Calculated properties

beta-gallium sesquioxide, germanium-nitrogen pair (Ge_Ga–N_O), charge +1, spin 1/2, on the Ga site with 4 O at a mean 1.84 Å and the O site with 3 Ga at a mean 1.87 Å, about C1 symmetry, nucleus: Ge with 3 O at 1.76 to 1.77 Å and 1 N at 1.83 Å, part of the defect, 1.83 Å from the atom with the most spin
functional: DD-PBE0 on HSE06 geometries
remark: the isotropic part lacks core polarization
isotropic ⁷³Ge hyperfine constant: 20.8 MHz
anisotropic ⁷³Ge hyperfine coupling constant b (A∥ = a + 2b): 0.54 MHz